## Ti3TaC2N2 [R-3m, rhombohedral], (11-20) face, film thickness 4.6 Å
DFT (PBEsol) results
surface energy: 3.5 J/m²

## CoPd2Al3 [P4/mmm, tetragonal], (101) face, film thickness 11.1 Å
TM results
remark: doubtful: it includes the strain energy of another functional's geometry
surface energy: 2.4 J/m²